Calculated properties

| Formula | Symmetry | Functional | Result |
|---|---|---|---|
| Ti2VSSe5 | No. 156 | HSE06+D3(BJ) | calculated energy gap 0.00 eV |
| CsNaMg2P2 | No. 99 | r2SCAN | average electron effective mass 0.24 m₀ |